We ran r2SCAN+rVV10 on BaLa₃Se₄ [P6₃/mmc] and found that its net spin moment is 0.00 Bohr magnetons per atom.